First-principles data

harmonic transition-state theory on optB88-vdW//rev-vdW-DF2 gives breakdown of CNH₂ already adsorbed on Al-terminated Ni₂Al₃(10-11) into NH₂* and adsorbed C (remark: the same calculation in rev-vdW-DF2 missed its lab check on barriers) a log10 k_fwd (s⁻¹) at 200 °C of 8.2, a log10 k_fwd (s⁻¹) at 300 °C of 9.1, a log10 k_fwd (s⁻¹) at 400 °C of 9.8 and a log10 of the reverse rate constant in s⁻¹ at 300 °C, per site at unit coverages of -5.6. harmonic transition-state theory on rev-vdW-DF2 predicts that Al(Me-amd)(CH₃)₂* dissociation into Al(Me-amd)(CH₃)* and CH₃* on Al/Sc-terminated Al₃Sc(111) (Me-amd: N,N'-dimethylacetamidinate) (remark: this method missed its lab check on barriers) has a log10 of the reaction probability per gas-surface collision at 300 °C of -0.5.